DFT results

F occupying the oxygen site in underdense a-InGaZnO₄ (ρ = 4.75 g cm⁻³)
functional: HISS
remark: a learned potential made the glass; not checked against measurements
standard deviation over sites of the Fermi level, counted upwards from the conduction band minimum, at which the ion takes two electrons and parts into a neutral O vacancy and a distant ion (charge +1): 0.27 eV